Computed values

[LDA on rescaled PBEsol geometries] elemental rhodium [Fm-3m, cubic], surface step with line direction [010] on the (100) plane, single-layer height, without reconstruction (remark: not checked against measurements; not resolved from the numerical error): step-step repulsion coefficient A (in an energy per length of A/w² for terraces of width w) = 103 meV Å